We ran rev-vdW-DF2 on Rh(cyclo-CH2CHCHCHCHCH)* → Rh* + cyclo-CH2CHCHCHCHCH* on Rh(111) (remark: DFT didn't follow the whole path) and found that its Rh–C distance in the transition state, breaking bond is 2.10 Å, its abs(ν_imag) at the TS, rigid slab is 105 1/cm, its net atomic Bader charges summed over the adsorbate in the transition state is 0.08 e and its ΔE_ZPE‡ for the forward reaction is -0.02 eV.
We ran rev-vdW-DF2 on Rh(CH3)(PF3)2(a) → Rh(PF3)2(a) + CH3(a), RhAl(110), Al/Rh termination and found that its Rh–C distance in the transition state, breaking bond is 2.76 Å, its abs(ν_imag) at the TS, rigid slab is 73 1/cm, its net atomic Bader charges summed over the adsorbate in the transition state is -1.12 e and its ΔE_ZPE‡ for the forward reaction is -0.06 eV.
We ran rev-vdW-DF2 on the reaction Rh(acac)* → Rh* + acac* on Si-terminated MnP-type RhSi(011) (axes b < a < c) (acac: acetylacetonate) (remark: the saddle is mainly another motion than the bond's breaking) and found that its Rh–C distance in the transition state, breaking bond is 4.51 Å, its abs(ν_imag) at the TS, rigid slab is 104 1/cm, its net atomic Bader charges summed over the adsorbate in the transition state is -1.82 e and its ΔE_ZPE‡ for the forward reaction is -0.10 eV.